At the PBEsol level, HfZn₃Ga₃ [R3̄m] (-1.5% (0001) biaxial strain) shows a DOS within ~0.2 eV of EF of 0.259 states/eV per atom, a total energy per atom referenced to zero strain of 5.910 meV/atom and an average of the two in-plane principal stresses (tension taken as positive) of -3.784 GPa.
According to vdW-DF-cx, Pd₃NiAu₂ [P4/mmm] has a DOS within ~0.2 eV of EF of 0.909 states/eV per atom, a spin polarization around the Fermi energy of -56.25 % and a largest atomic spin magnetic moment of 0.870 μ_B.
According to HISS, FeSi2 [Fm-3m] has a DOS within ~0.2 eV of EF of 0.597 states/eV per atom, a ⟨vF⟩ of 6.189 10⁵ m/s and an energy per atom referenced to the Cmce structure of 357.1 meV/atom.
At the EV93 level, W₂As₃ [C2/m] shows a DOS within ~0.2 eV of EF of 0.352 states/eV per atom.
At the N12 level, Ba2ZnAl [Imm2] (-0.75% biaxial strain in the (100) plane) (remark: doubtful: the k-mesh, or the interpolation on it, may be too coarse) shows a DOS within ~0.2 eV of EF of 0.715 states/eV per atom, a ⟨vF⟩ of 3.724 10⁵ m/s and a total energy per atom referenced to zero strain of 0.780 meV/atom.
At the r2SCAN level, NbRuCoPt [Pmmm] (-1.5% biaxial strain in the (001) plane) shows a DOS within ~0.2 eV of EF of 0.532 states/eV per atom, a ⟨vF⟩ of 4.635 10⁵ m/s, a total energy per atom referenced to zero strain of 10.47 meV/atom and an average of the two in-plane principal stresses (tension taken as positive) of -8.002 GPa.
According to OFR2, Zr₂S₃Se [Fmm2] (at 16 gigapascals) has a DOS within ~0.2 eV of EF of 0.426 states/eV per atom.
According to AM05, Y₂AsSb [P3m1] (at 3 gigapascals) has a DOS within ~0.2 eV of EF of 0.178 states/eV per atom.
At the r2SCAN level, Hg4SrAs2 [R-3m] shows a DOS within ~0.2 eV of EF of 0.284 states/eV per atom.
At the PBEsol level, Ba2Ag4Sn3P [P-4m2] shows a DOS within ~0.2 eV of EF of 0.426 states/eV per atom.
According to PBEsol, CoRu₂Ag [P4/mmm] has a DOS within ~0.2 eV of EF of 1.304 states/eV per atom, a ⟨vF⟩ of 3.105 10⁵ m/s, a spin polarization around the Fermi energy of -16.64 %, a largest atomic spin magnetic moment of 0.713 μ_B and a M_orb for the most magnetic atomic species of 0.025 μ_B.
At the LDA level, PtSi2 [Pnnm] (on the lattice of PtGe2) shows a DOS within ~0.2 eV of EF of 0.387 states/eV per atom.